First-principles data

Crystal, Case, Method, Remark, Result
gaseous Co(SiCl3)(CO)4, name: tetracarbonyl(trichlorosilyl)cobalt, ωB97M-V//ωB97X-D3(BJ), -, Co 3d component of the MO emptied upon vertical ionization 67 %; C 2p component of the MO emptied upon vertical ionization 13 %; O 2p component of the MO emptied upon vertical ionization 11 %; C 2s component of the MO emptied upon vertical ionization 5 %; r_rms of the orbital vacated on vertical ionisation 1.4 Å
the gas-phase dissociative electron attachment e⁻ + TiHF → TiH + F⁻, -, ωB97M-V//ωB97X-D3(BJ), not checked against measurements, reaction threshold energy from thermochemistry at 0 K 2.99 eV
amorphous In-Zn mixed oxide with a molar In-to-Zn ratio of 1:1, "O atom (bonded to 1 In and 3 Zn; 3.02 Å from the defect) at interstitial H (charge -1; as a hydroxyl; nearest metals Zn at 2.5 Å, In at 2.6 Å, In at 2.7 Å, Zn at 2.8 Å and In at 2.8 Å)", HSE06 on r2SCAN geometries, "such values missed their lab check; a learned potential made the glass; it may ionize in a larger cell; metals trap two of the electrons, and in HSE06 such forms are almost never as stable as charge +1; includes a lasting rearrangement of the glass; the sign means little, as η is near 1", ¹⁷O quadrupolar coupling constant C_Q 1.96 MHz
near-interfacial nitrogen vacancy in the Al2O3/Al0.25Ga0.75N(0001) system, "4.0 Å into the Al0.25Ga0.75N from interface 1, the Ga face, (0001), of Al0.25Ga0.75N against Al2O3, total charge +2, reaction: H in the N vacancy → the vacancy + H on a nearby anion", r2SCAN + harmonic transition-state theory, one path at one site in one model; only H's modes are counted; no tunnelling; not checked against measurements, "forward kinetic isotope effect, kH/kD, at 125 °C 1.2; forward kinetic isotope effect, kH/kD, at 400 °C 1.3"